DFT results

α-cristobalite SiO2(101) with 4.9 single silanols per nm², band of the skeletal bend at CH bonded to two C (mixed with the C-C stretch of CH bonded to two C; skeletal bend at C bonded to two C and Si; the higher in wavenumber of 2 such; one mode per cell) at the reacting site after the step O-H* + SiPh(OMe)3 → O-SiPh(OMe)2* + MeOH, 1.6 nm² cell by r²SCAN+rVV10 (remark: the product may have lower forms) → contribution of the assigned motion to the band 47 %
molybdenum monocarbide (MoC) (space group P-6m2), Co in solid solution, chemical potentials bounded by the elemental phases or spontaneous vacancy formation, competing compounds not considered by r2SCAN (remark: not checked against measurements) → Q_int (equilibrium, Mo-rich, from the most stable site) 4.74 eV, Q_int (equilibrium, C-rich, from the most stable site) 5.16 eV
reaction Ir(CH2CHCH2)(CO)3* + O* → Ir(CH2CHCH2)(CO)2* + CO2* on the Ir(111) surface by rev-vdW-DF2 (remark: this method puts whole depositions too far uphill; a bond is so stretched that an adsorbate may be little more than its pieces; a ligand is bound by another atom than usual) → reaction energy relative to isolated adsorbed species, without coadsorbate interactions 0.06 eV
single Ru adatom at a B step of stepped Ru(0001) (triangular microfacet, every third step-edge site being In) by r²SCAN+rVV10 (remark: the adatom is metastable, as it's lower once it enters or rearranges the surface; the program warned about an electronic state; functionals disagree on its spin; the slab's magnetism may be an artefact; the added element's arrangement is assumed) → ΔE(terrace → step foot) -0.611 eV
a-In-Zn-O (cation ratio In:Zn = 5:1), O atom (neighbours In at 2.15 Å (which has 6 O), In at 2.18 Å (5 O), In at 2.20 Å (4 O), In at 2.56 Å (6 O); 3.33 Å from the defect) at an O vacancy (charge +1; the missing O was bonded to 3 In; nearest metals In at 2.1 Å, In at 2.5 Å, In at 2.6 Å, In at 3.1 Å and In at 3.3 Å) by LAK on r²SCAN geometries (remark: not checked against measurements; a learned potential made the glass; it may ionize in a larger cell; this form is never the stable one in HSE06) → A_iso(¹⁷O) -77.0 MHz, smallest-magnitude principal value of the ¹⁷O hyperfine tensor -67.0 MHz, principal ¹⁷O HFCC (middle in magnitude) -67.0 MHz, ¹⁷O hyperfine tensor eigenvalue of greatest magnitude -96.0 MHz
Hf0.5Zr0.5O2, tetragonal, S.G. P42/nmc, cation sites 12.5% Gd and 12.5% Ta, fully relaxed Hf12Zr12Gd4Ta4O64 supercell, one special quasi-random structure by HSE06 on r²SCAN+rVV10 geometries (remark: not checked against measurements; 4f levels left out) → calculated VBM–CBM gap (counting any defect levels) 5.45 eV
bare Cu(111), inhibitor layer of butyltrihydroxysilane (bound by Si(nBu)(OH)3 → SiC4H11O3* + ½ H2), 1.48 nm² cell by RPBE//r²SCAN+rVV10 (remark: r2SCAN+rVV10 missed its lab check on layers' densities and losses) → reaction energy per added molecule from 0 to 0.7 per nm² 0.80 eV, reaction energy per added molecule from 0.7 to 1.3 per nm² 0.61 eV, reaction energy per added molecule from 1.3 to 2 per nm² 0.84 eV, reaction energy per added molecule from 2 to 2.7 per nm² 1.20 eV, reaction energy per added molecule from 2.7 to 3.4 per nm² -0.17 eV, reaction energy per added molecule from 3.4 to 4 per nm² 1.32 eV
180° domain wall on the (10-10) plane in wurtzite MgSe, IDB* polarity boundary, zigzag orientation by HSE06 on r²SCAN+rVV10 geometries (remark: not checked against measurements; small changes of the gap are unreliable) → calculated VBM–CBM gap (of a single domain, on the supercell's k-mesh) 3.62 eV, calculated VBM–CBM gap (with the walls, on the supercell's k-mesh) 3.58 eV, valence band maximum relative to that of a single domain 0.06 eV, CBO relative to a single domain 0.02 eV